Simulation summary

Cu2InGaTe4 (space group I-4) by phonons at Γ and the response to a field (r²SCAN) → static dielectric constant εs (AMSET input) 13.9, effective polar-optical-phonon (POP) energy 21 meV
NaZn2GaTe4 (space group I-42m) by phonons at Γ and the response to a field (r²SCAN) → static dielectric constant εs (AMSET input) 10.2, effective polar-optical-phonon (POP) energy 22 meV
ilmenite-type lithium metaarsenate (space group R-3), temperature: 300, carriers: electrons, doping: 19 by phonons at Γ and the response to a field (r²SCAN+rVV10) → static dielectric constant εs (AMSET input) 9.9, effective polar-optical-phonon (POP) energy 80 meV